Calculated properties

the gas-phase ligand exchange NbHCl4 + SiH4 → NbH2Cl3 + SiH3Cl / PW6B95-D3(BJ)//ωB97X-D3(BJ) (remark: not checked against measurements) / enthalpic barrier at 298 K from infinitely separated reactants along the singlet reaction path: 75.9 kJ/mol
gas-phase formation of SiHCl3 and CH4 from SiHCl2CH3 and HCl by protonolysis / CCSD(T)//ωB97X-D3(BJ) (remark: the same calculation in ωB97M-V missed its lab check on activation energies) / enthalpic barrier at 298 K from infinitely separated reactants along the singlet reaction path: 194.2 kJ/mol
gas-phase protolysis Pt(MeCp)(CH3)3 + CH3CH2OH → Pt(CH3CH2O)(MeCp)(CH3)2 + CH4 / ωB97M-V//ωB97X-D3(BJ) (remark: this method missed its lab check on activation energies) / enthalpic barrier at 298 K from infinitely separated reactants along the singlet reaction path: 177.1 kJ/mol
the gas-phase insertion RhH(CO)4 + SiCl2 → Rh(SiHCl2)(CO)4 / CCSD(T)//ωB97X-D3(BJ) (remark: the same calculation in ωB97M-V missed its lab check on activation energies; its basis overbinds saddles with such heavy atoms, so the barrier is probably too low) / enthalpic barrier at 298 K from infinitely separated reactants along the singlet reaction path: 65.3 kJ/mol
gas-phase formation of SiHClI2 and HCl from SiHCl2I and HI by protonolysis / PW6B95-D3(BJ)//ωB97X-D3(BJ) (remark: the same calculation in ωB97M-V missed its lab check on activation energies) / enthalpic barrier at 298 K from infinitely separated reactants along the singlet reaction path: 152.2 kJ/mol
gas-phase abstraction Al(N(CH3)2)3 + NH2 → Al(CH3NCH2)(N(CH3)2)2 + NH3 / ωB97M-V//ωB97X-D3(BJ) (remark: this method missed its lab check on activation energies; the saddle lies below the separated products) / activation enthalpy at 298 K relative to the separated reactants on the doublet surface: -103.5 kJ/mol
gas-phase oxygen transfer Ir(Me-amd)(CO)2 + N2O → IrO(Me-amd)(CO)2 + N2, Me-amd: N,N'-dimethylacetamidinate / PBE0-D3(BJ)//ωB97X-D3(BJ) (remark: the same calculation in ωB97M-V missed its lab check on activation energies; spin-contaminated; a far lower saddle may exist) / enthalpic barrier at 298 K from infinitely separated reactants along the singlet reaction path: 167.9 kJ/mol
silylation channel of the gas-phase WOCl4 + Si2Cl6 reaction leading to WO(SiCl3)Cl3 + SiCl4 / ωB97M-V//ωB97X-D3(BJ) (remark: not checked against measurements) / enthalpic barrier at 298 K from infinitely separated reactants along the singlet reaction path: 194.0 kJ/mol
gas-phase oxidative addition of CH3CH2I to the rhodium complex Rh(hfac)(CO)2, yielding Rh(C2H5)(hfac)I(CO)2, hfac: hexafluoroacetylacetonate / PW6B95-D3(BJ)//ωB97X-D3(BJ) (remark: the same calculation in ωB97M-V missed its lab check on activation energies; backside and radical paths weren't searched) / enthalpic barrier at 298 K from infinitely separated reactants along the singlet reaction path: 126.7 kJ/mol
the gas-phase oxidative addition Ir(hfac)(CO) + CH3OH → IrH(CH3O)(hfac)(CO), hfac: hexafluoroacetylacetonate / ωB97M-V//ωB97X-D3(BJ) (remark: this method missed its lab check on activation energies) / enthalpic barrier at 298 K from infinitely separated reactants along the singlet reaction path: -50.5 kJ/mol
gas-phase abstraction Cu(P(CH3)3)(acac) + NH2 → Cu(P(CH2)(CH3)2)(acac) + NH3, acac: acetylacetonate / r²SCAN-D4//ωB97X-D3(BJ) (remark: the same calculation in ωB97M-V missed its lab check on activation energies; the saddle lies below the separated products) / activation enthalpy at 298 K relative to the separated reactants on the doublet surface: -45.3 kJ/mol
silylation channel of the gas-phase Co(CH2CHCH2)(CO)3 + Si2Cl6 reaction leading to Co(SiCl3)(CO)3 + SiCl3CH2CHCH2 / PBE0-D3(BJ)//ωB97X-D3(BJ) (remark: not checked against measurements; part of the path wasn't followed, so the barrier may be higher) / enthalpic barrier at 298 K from infinitely separated reactants along the singlet reaction path: 160.6 kJ/mol
the gas-phase protolysis SiH2I2 + (CH3)2NNH2 → SiHI2NHN(CH3)2 + H2 / PBE0-D3(BJ)//ωB97X-D3(BJ) (remark: the same calculation in ωB97M-V missed its lab check on activation energies) / enthalpic barrier at 298 K from infinitely separated reactants along the singlet reaction path: 121.2 kJ/mol
gas-phase proton-transfer ligand exchange between MoOF4 and CH3CH(CH3)OH forming MoO(CH3CH(CH3)O)F3 + HF / CCSD(T)//ωB97X-D3(BJ) (remark: the same calculation in ωB97M-V missed its lab check on activation energies; its basis overbinds saddles with such heavy atoms, so the barrier is probably too low) / enthalpic barrier at 298 K from infinitely separated reactants along the singlet reaction path: -10.6 kJ/mol
gas-phase reaction Ru(cymene) + C6H5OH → RuH(OC6H5)(cymene), second reactant: a molecular model of a phenolic hydroxyl; surface modeled: an oxidised carbon mask, or a resist; cymene: p-cymene / PW6B95-D3(BJ)//ωB97X-D3(BJ) (ωB97X-V for some structures) (remark: not checked against measurements; another of the model's groups binds in the highest saddle, which may lie too low) / enthalpic barrier at 298 K from infinitely separated reactants along the singlet reaction path: -64.3 kJ/mol
gas-phase oxidative addition of CH3OH to Rh(CH2CHCH2)(CO) to form RhH(CH2CHCH2)(CH3O)(CO) / PBE0-D3(BJ)//ωB97X-D3(BJ) (remark: the same calculation in ωB97M-V missed its lab check on activation energies) / enthalpic barrier at 298 K from infinitely separated reactants along the singlet reaction path: 40.6 kJ/mol